Simulation summary

Within r2SCAN, Y₄Ga₁₂Sn in #229 is found to have a calculated band gap E_g of 0.00 eV. Within HSE06, Cu₂AlSe₃ in #9 is found to have a calculated band gap E_g of 0.00 eV. Within HSE06, CrMoO₄F in #129 is found to have a calculated band gap E_g of 3.87 eV. Ba₂MnNbO₆ in #15 was studied in HSE06, where its calculated band gap E_g equals 2.68 eV. Within r2SCAN, Hf4Ti2Al3C3 in C2/c is found to have a calculated band gap E_g of 0.00 eV. PuBr₂Cl₅ in #12 was studied in r²SCAN+rVV10, where its calculated band gap E_g equals 0.32 eV. Within r2SCAN, Ac₂IrO₆ in #14 is found to have a calculated band gap E_g of 0.85 eV. UBr₄F in #87 was studied in HSE06, where its calculated band gap E_g equals 2.72 eV. LiMgInCl₆ in #163 was studied in r2SCAN, where its calculated band gap E_g equals 4.24 eV. Fr₃Mg₂H₇ in #139 was studied in r2SCAN, where its calculated band gap E_g equals 3.22 eV. BaNi₂In₈O₁₅ in #36 was studied in HSE06, where its calculated band gap E_g equals 2.78 eV. C₈H₁₃NO₃ in #2 was studied in HSE06, where its calculated band gap E_g equals 5.53 eV.